* cubic SnSe₂O₆ in No. 205, uniaxial [001] strain of +1.5%: r²SCAN D_calc 4.418 g/cm³, average nearest-neighbor distance 1.750 Å, shortest O–neighbor distance in the first coordination shell 1.712 Å, longest O–X distance (X = first-shell neighbor) 1.714 Å, average lateral strain -0.517 %; vs lab value: unstrained SnSe2O6 (α, cubic, Pa-3): density = 4.534 g/cm³ (single crystal, calculated from X-ray cell)
* hexagonal GdPdPb in No. 194: PBE+U largest local magnetic moment (spin contribution) 6.950 Bohr magnetons